DFT-HSE06 predicts that trigonal NaBaYBr6 (P-31c) has a calculated minimum vertical gap between the valence and conduction bands of 5.65 eV, a calculated band gap with SOC of 5.48 eV and a calculated lowest direct energy gap with spin–orbit effects of 5.60 eV. DFT-HSE06 predicts that tetragonal Cs2NaRuOF5 (I4mm) has a calculated minimum vertical gap between the valence and conduction bands of 3.36 eV. DFT-HSE06 predicts that monoclinic La2NSeF (C2/m) has a calculated minimum vertical gap between the valence and conduction bands of 3.29 eV and a calculated band gap with SOC of 3.01 eV. r²SCAN+U gives Na10Mn2O9 (P-1) a calculated minimum vertical gap between the valence and conduction bands of 0.97 eV. DFT-HSE06 gives rhombohedral Cs4PCl (R-3m) a calculated minimum vertical gap between the valence and conduction bands of 0.91 eV and a calculated band gap with SOC of 0.49 eV. DFT-HSE06 gives orthorhombic Tl2CaBr4 (Pbam) a calculated minimum vertical gap between the valence and conduction bands of 3.72 eV, a calculated band gap with SOC of 3.45 eV and a calculated lowest direct energy gap with spin–orbit effects of 3.45 eV. DFT-HSE06 predicts that monoclinic Rb2CePmS4 (P2/m) (remark: 4f levels left out) has a calculated minimum vertical gap between the valence and conduction bands of 2.87 eV. DFT-HSE06 gives triclinic Li3V2O2(PO4)2 (P-1) a calculated minimum vertical gap between the valence and conduction bands of 2.34 eV.